DFT results

[HSE06] B-tantalum(V) oxide, gold atom occupying a tantalum lattice site: emission width at 300 K (electron capture at charge -1) = 0.73 eV
[r2SCAN with HSE06 band edges] Al2GeO4F2 in Pnma, #62, magnesium atom occupying an aluminum lattice site (remark: further charges may be stable): emission width at 300 K (electron capture at charge 0) = 0.79 eV
[r2SCAN with HSE06 band edges] CaMg3SiN4 in I4_1/a, #88, oxygen atom occupying a nitrogen lattice site, at (0.09, 0.42, 0.18), Wyckoff 16f: emission width at 300 K (hole capture at charge 0) = 0.68 eV
[r2SCAN with HSE06 band edges] In2SnO5 in Cmcm, #63, indium-on-tin antisite: emission width at 300 K (electron capture at charge 0) = 0.60 eV